DFT results

* rhombohedral Sc2SbS in R-3m, No. 166: r²SCAN-L density of states within about 0.4 eV of the Fermi level 0.470 states/eV per atom
* monoclinic Ti8C3N4 in C2/m, No. 12: r²SCAN+D3(BJ)-ATM density of states within about 0.4 eV of the Fermi level 0.324 states/eV per atom
* RuRh4 in C2/m, neutral O interstitial, 30-atom cell: r²SCAN+rVV10 density of states within about 0.4 eV of the Fermi level 1.114 states/eV per atom
* tetragonal YCu2O4 in I41/a, No. 88: MGGAC density of states within about 0.4 eV of the Fermi level 0.216 states/eV per atom, spin polarisation near the Fermi level 98.55 %, largest spin moment on one atom 0.370 μB